DFT results

Crystal	Symmetry	Case	Functional	Remark	Result	observed
Zr3HfSi4S4	#107	-	PET-OMat-S+D3(BJ) (machine-learned potential)	-	shear modulus (Hill average) 102.2 GPa; Young's modulus (Hill average) 243.9 GPa; highest zone-centre vibration of the computed cell 400.9 cm⁻¹; energy of mixing from ZrSiS and HfSiS in the P4/nmm structure 0.400 meV/atom; Poisson's ratio (Hill average) 0.193; longitudinal speed of sound in a polycrystal 6.791 km/s	-
rhombohedral bismuth ferrite	-	neutral Fe on the Bi site, supercell of 30 atoms	DFT-LDA	-	net spin moment of the cell 5 μB; largest spin moment on one atom 4.037 μB	-
Cu2BaO2	#141	-	GGA-PBE	-	energy of formation -1.4 eV per atom	-
In3P2Sb	#156	substitutional Si impurity at the Sb site, 1/4 substitution	GGA-PBEsol	-	substitution energy 0.6 eV	-
gallium(III) sulfide (Ga2S3)	#148	(11-20) facet, 9.3-Å-thick slab	HSE06@PBE	doubtful: the cells may differ in a second way, such as a distortion that only some of them made, so their differences needn't come from the stated change	theoretical band gap 2.0 eV	bulk Ga2S3 (Cc): band gap 3.2 eV
W3O8	#65	-	GGA-PBE	-	lattice constant a 6.554 Å; lattice constant b 10.32 Å; lattice constant c 3.820 Å; density 8.735 g/cm³; mean distance to the nearest neighbour 1.926 Å; mean distance from W to its 6 nearest neighbours 1.982 Å	-
ZnMgO2	#12	-	GGA-PBE	-	volume 10 Å³ per atom	-
Zr3ScB2C4	Amm2	-	r²SCAN	-	volume 12 Å³ per atom	-
cadmium hafnate (CdHfO3)	#155	-	MACE-MPA-0 (machine-learned potential)	-	shear modulus (Hill average) 36.00 GPa; Young's modulus (Hill average) 98.79 GPa; elastic constant C11 198.2 GPa; elastic constant C12 119.4 GPa; elastic constant C13 86.39 GPa; elastic constant C33 183.7 GPa	-
Zr6CoAlGa	P-6	-	GGA-PBE	doubtful: it includes the strain energy of another functional's geometry	energy of formation -0.4 eV per atom	-
NiPt2TiSi4	#6	-	GGA-PBEsol	-	density of states within about 0.4 eV of the Fermi level 0.542 states/eV per atom	-
TaTiGe2Si2(110) surface	#22	4.2-Å-thick slab	PET-MAD-S 1.6 (machine-learned potential)	-	surface energy 1.3 J/m²	-
GaInN2	#156	-	MACE-MPA-0 (machine-learned potential)	-	energy of formation -0.2 eV per atom	-
Sn3Ge3N8	#174	-	MACE-MPA-0 (machine-learned potential)	-	shear modulus (Hill average) 47.34 GPa; Young's modulus (Hill average) 125.6 GPa; elastic constant C11 182.7 GPa; elastic constant C12 95.07 GPa; elastic constant C13 72.01 GPa; elastic constant C33 247.5 GPa	-
PdIrGe(100) surface	#129	9.7-Å-thick slab	r²SCAN	doubtful: it includes the strain energy of another functional's geometry	surface energy 1.5 J/m²	-
molybdenum mononitride (MoN)	#194	(11-20) facet, 4.2-Å-thick slab	DFT-LDA	-	mean distance to the nearest neighbour 2.044 Å; distance between the film's outermost nuclei 2.673 Å; shortest distance between two atoms 2.017 Å	-
PtPd2	I4/mmm	-	GGA-PBEsol	-	volume 15 Å³ per atom	-
In2Ba3O6(101) surface	#139	12.3-Å-thick slab	GGA-PBEsol	-	ionization potential 4.5 eV	-
galena (lead sulfide)	#225	(001) facet, 9.0-Å-thick slab	r²SCAN	-	electron affinity 3.3 eV	PbS (Fm-3m): electron affinity 4.6 eV (300 K)
molybdenite (molybdenum disulfide)	#194	neutral Mo vacancy defect, +1.5% biaxial strain in the (0001) plane, 24-atom supercell	DFT-LDA	-	net spin moment of the cell 0.000 μB; largest spin moment on one atom 0.000 μB	-
PtPdSe2S2	P21/c	(010) surface, 5.6 Å film	r²SCAN	-	ionization potential 5.2 eV	-
nickel trialuminide (NiAl3)	#11	-	WC	doubtful: it includes the strain energy of another functional's geometry	energy of formation -0.2 eV per atom	NiAl3 (orthorhombic, Pnma): formation enthalpy -150.6 kJ/mol (298 K)
niobium pyrophosphate (NbP2O7)	#205	substitutional vanadium impurity at the Nb site, 1/4 substitution	DFT-LDA	doubtful: it includes the strain energy of another functional's geometry	substitution energy -0.4 eV	-
Bi3SbO4Br4	I4mm	-	SevenNet-l3i5+D3(BJ) (machine-learned potential)	-	energy of formation -1.3 eV per atom	-